DFT results

compound & method & remark & log10 of the doping limit per cm³ \\
\hline
crystal of SnSe grown at anion share 1 and a temperature of 500 °C, with sodium doping of 10^20.03 per cm³ & VASP (PBEsol with hybrid band edges) & in holes, at the solubility limit & 20.05 \\